First-principles data

amorphous InGaZnO4, O atom (neighbours Zn at 1.94 Å (which has 4 O), Zn at 1.95 Å (4 O), Zn at 2.06 Å (5 O), In at 2.51 Å (6 O); 3.32 Å from the defect) at an O vacancy (charge 0; the missing O was bonded to 2 In and 2 Zn; nearest metals In at 1.7 Å, Zn at 1.8 Å, In at 2.4 Å, Ga at 3.0 Å and Zn at 3.5 Å), 1 eV broadening, energy scale calibrated to ZnO's measured peak by r2SCAN with a full core hole (remark: such values missed their lab check; a learned potential made the glass; includes a lasting rearrangement of the glass) -> O K-edge absorption onset at a cross section of 0.25 Mb 531.47 eV, centroid energy of the O K-edge absorption spectrum between 528 and 548 eV 538.16 eV, X-ray absorption peak energy E_p (O K edge, 1st of 2 peaks) 532.9 eV, energy of the 2nd of 2 peaks in the O K-edge XANES 536.6 eV
methylated amorphous SiO2 (a model of SiOCH), with 2.8 Si-CH3 and 1.4 OH per nm², carrying the product of O-H* + Ru(C6H6)(chd) → O-Ru(C6H6)(chd·H)*, reaction Ru(C6H6)(chd·H)* + H2 → RuH(C6H6)(chd·H)* + H* (with that H on an atom that held the fragment), lateral cell area 1.45 nm², under 10 Pa of gas by transition-state theory on r2SCAN+rVV10 (remark: not checked against measurements; a lower path may exist; one patch of a glass that a learned potential made; the slab may have a lower form; with estimated vibrations) -> log10(A / s⁻¹) for the reaction from the adsorbed state at 250 °C 10.8, lg(k/s⁻¹) for the reaction starting from the adsorbed state, 250 °C -1.7